{"compound": "rhombohedral BFO", "system": "neutral O self-interstitial (O_{i}), 30 atoms per supercell", "method": "r²SCAN", "net spin magnetic moment per cell [μ_B]": 0.000, "largest atomic spin magnetic moment [μ_B]": 3.958}
{"compound": "geikielite (MgTiO3)", "space_group": "R-3", "system": "Sb substituting for Mg, 1 in 8", "method": "GGA-PBEsol", "net spin magnetic moment per cell [μ_B]": 1.001, "largest atomic spin magnetic moment [μ_B]": 0.166}
{"compound": "Ga4Al4P7As", "space_group": "P3m1", "system": "neutral P vacancy (VP) (site 3 of 7), 48 atoms per supercell", "method": "LDA", "remark": "doubtful", "net spin magnetic moment per cell [μ_B]": 0.223, "largest atomic spin magnetic moment [μ_B]": 0.020}
{"compound": "CrOCl", "system": "neutral Cr vacancy in a sheet, 24-atom cell", "method": "vdW-DF-C09", "net spin magnetic moment per cell [μ_B]": 18, "largest atomic spin magnetic moment [μ_B]": 2.497}
{"compound": "InGaN2", "space_group": "P3m1", "system": "neutral N self-interstitial (N_{i}), 36 atoms per supercell", "method": "PBEsol+D3", "net spin magnetic moment per cell [μ_B]": 1.074, "largest atomic spin magnetic moment [μ_B]": 0.200}
{"compound": "Na6PbO5", "space_group": "I4mm", "system": "Cd atom occupying a Na lattice site (CdNa) (4-fold site), 16.7% Cd substitution", "method": "GGA-PBE", "remark": "doubtful", "net spin magnetic moment per cell [μ_B]": 0.352, "largest atomic spin magnetic moment [μ_B]": 0.061}
{"compound": "GeSiN2O", "space_group": "Cm", "system": "Ga atom occupying a Si lattice site (GaSi), 1/6 substitution", "method": "GGA-PBE", "net spin magnetic moment per cell [μ_B]": 1, "largest atomic spin magnetic moment [μ_B]": 0.159}
{"compound": "In2Ge2O7", "space_group": "Fd-3m", "system": "Pb substituting for In, 1 in 8", "method": "AM05", "remark": "doubtful", "net spin magnetic moment per cell [μ_B]": 0.111, "largest atomic spin magnetic moment [μ_B]": 0.029}
{"compound": "Cd4S3Te", "space_group": "P3m1", "system": "Sb atom occupying a S lattice site (SbS) (site 2 of 3), 1/12 substitution", "method": "r²SCAN+D3(BJ)", "remark": "doubtful: the moment doesn't fit the electron count, so bands are partly filled on this k-mesh", "net spin magnetic moment per cell [μ_B]": 0.546, "largest atomic spin magnetic moment [μ_B]": 0.094}
{"compound": "theta-aluminium oxide", "system": "Ge atom occupying an Al lattice site (GeAl) (4-fold site), 8.33% Ge substitution", "method": "PBE+D3(BJ)", "net spin magnetic moment per cell [μ_B]": 0.969, "largest atomic spin magnetic moment [μ_B]": 0.333}
{"compound": "Lu2TaNbO8", "space_group": "P2", "system": "neutral Ta on the Lu site (TaLu) (site 1 of 2), 24 atoms per supercell", "method": "revPBE", "net spin magnetic moment per cell [μ_B]": 1.999, "largest atomic spin magnetic moment [μ_B]": 0.497}
{"compound": "thallous oxide (Tl2O)", "system": "neutral Tl vacancy (VTl) in a sheet, 36 atoms per supercell", "method": "r²SCAN+D3(BJ)-ATM", "remark": "doubtful", "net spin magnetic moment per cell [μ_B]": 0.000, "largest atomic spin magnetic moment [μ_B]": 0.000}
{"compound": "Ga3AlN2P2", "space_group": "P3m1", "system": "C substituting for N (next to 3 Al and 1 Ga), 1 in 8", "method": "GGA-PBE", "remark": "doubtful", "net spin magnetic moment per cell [μ_B]": 0.000, "largest atomic spin magnetic moment [μ_B]": 0.000}
{"compound": "RbLaO2", "space_group": "R-3m", "system": "neutral Rb vacancy, 28-atom cell", "method": "GGA-PBE", "net spin magnetic moment per cell [μ_B]": 0.999, "largest atomic spin magnetic moment [μ_B]": 0.076}
{"compound": "MgZn3O4", "space_group": "P3m1", "system": "neutral Mg vacancy (VMg), -2% biaxial strain in the (0001) plane, 32-atom supercell", "method": "GGA-PBEsol", "remark": "doubtful: the moment doesn't fit the electron count, so bands are partly filled on this k-mesh", "net spin magnetic moment per cell [μ_B]": 1.697, "largest atomic spin magnetic moment [μ_B]": 0.298}
{"compound": "ZrSiC2", "space_group": "P3m1", "system": "Nb atom occupying a Zr lattice site (NbZr) (site 1 of 3), 16.7% Nb substitution", "method": "r²SCAN", "remark": "doubtful: the moment doesn't fit the electron count, so bands are partly filled on this k-mesh", "net spin magnetic moment per cell [μ_B]": 0.594, "largest atomic spin magnetic moment [μ_B]": 0.132}
{"compound": "InAl5N6", "space_group": "Cm", "system": "neutral Al vacancy (VAl) (site 5 of 5), 36 atoms per supercell", "method": "GGA-PBE", "net spin magnetic moment per cell [μ_B]": 3.002}
{"compound": "fergusonite yttrium orthotantalate", "space_group": "C2/c", "system": "Zr atom occupying an Y lattice site (ZrY), 1/4 substitution", "method": "LDA", "remark": "doubtful", "net spin magnetic moment per cell [μ_B]": 0.259}
{"compound": "Ba2HfZrO6", "space_group": "P4/mmm", "system": "P atom occupying an O lattice site (PO) (next to 2 Zr), 1/18 substitution", "method": "GGA-PBEsol", "net spin magnetic moment per cell [μ_B]": 1, "largest atomic spin magnetic moment [μ_B]": 0.251}
{"compound": "Bi2Sb2SeTe5", "system": "neutral Te on the Bi site (TeBi) (next to 1 Se and 5 Te) in a sheet, 20 atoms per supercell", "method": "HSE06", "remark": "doubtful", "net spin magnetic moment per cell [μ_B]": 0.500, "largest atomic spin magnetic moment [μ_B]": 0.147}
{"compound": "AgInCr4Se8", "space_group": "F-43m", "system": "neutral Se vacancy (VSe) (next to 3 Cr and 1 In), 28 atoms per supercell", "method": "GGA-PBEsol", "net spin magnetic moment per cell [μ_B]": 23.99, "largest atomic spin magnetic moment [μ_B]": 2.843}
{"compound": "ε-gallium(II) selenide", "system": "neutral Ga on the Se site (GaSe) (site 1 of 2), 32 atoms per supercell", "method": "PBE+D3", "remark": "doubtful: the moment doesn't fit the electron count, so bands are partly filled on this k-mesh", "net spin magnetic moment per cell [μ_B]": 0.556, "largest atomic spin magnetic moment [μ_B]": 0.239}
{"compound": "BaSnF4", "space_group": "P4/nmm", "system": "Ga substituting for Sn, 1 in 4", "method": "vdW-DF", "net spin magnetic moment per cell [μ_B]": 1, "largest atomic spin magnetic moment [μ_B]": 0.579}
{"compound": "tetragonal strontium titanium oxide", "system": "Br atom occupying an O lattice site (BrO) (4-fold site), 16.7% Br substitution", "method": "LDA+U", "net spin magnetic moment per cell [μ_B]": 1, "largest atomic spin magnetic moment [μ_B]": 0.475}
{"compound": "Cu4BN2Cl", "space_group": "P4/mmm", "system": "neutral B vacancy (VB), 32 atoms per supercell", "method": "GGA-PBEsol", "remark": "doubtful: the moment doesn't fit the electron count, so bands are partly filled on this k-mesh", "net spin magnetic moment per cell [μ_B]": 2.778, "largest atomic spin magnetic moment [μ_B]": 0.496}
{"compound": "aluminium niobate (AlNbO4)", "space_group": "I-4m2", "system": "neutral Al on the Nb site (AlNb), 30 atoms per supercell", "method": "BLYP", "net spin magnetic moment per cell [μ_B]": 1.999, "largest atomic spin magnetic moment [μ_B]": 0.516}
{"compound": "LiNbO3-type magnesium metasilicate", "system": "neutral Mg vacancy (VMg), 40 atoms per supercell", "method": "GGA-PBEsol", "net spin magnetic moment per cell [μ_B]": 2, "largest atomic spin magnetic moment [μ_B]": 0.204}
{"compound": "perovskite rubidium manganese trifluoride", "space_group": "Pm-3m", "system": "neutral Mn vacancy (VMn), 30 atoms per supercell", "method": "GGA-PBE", "net spin magnetic moment per cell [μ_B]": 3, "largest atomic spin magnetic moment [μ_B]": 4.068}
{"compound": "InGaS3", "space_group": "R32", "system": "Ge atom occupying a Ga lattice site (GeGa), 25% Ge substitution", "method": "mBJ", "remark": "doubtful", "net spin magnetic moment per cell [μ_B]": 0.906, "largest atomic spin magnetic moment [μ_B]": 0.226}
{"compound": "6H-PbI2", "space_group": "P3m1", "system": "Te substituting for I (site 3 of 6), 1 in 24", "method": "optB86b-vdW", "net spin magnetic moment per cell [μ_B]": 1, "largest atomic spin magnetic moment [μ_B]": 0.246}
{"compound": "GeBi2Sb2Te7", "space_group": "P3m1", "system": "neutral Bi vacancy (site 1 of 2), 48-atom cell", "method": "rVV10", "remark": "doubtful", "net spin magnetic moment per cell [μ_B]": 1.036}
{"compound": "Mg2Zn3O5", "space_group": "Imm2", "system": "Ag atom occupying a Mg lattice site (AgMg), 1/6 substitution", "method": "GGA-PBE", "net spin magnetic moment per cell [μ_B]": 1, "largest atomic spin magnetic moment [μ_B]": 0.279}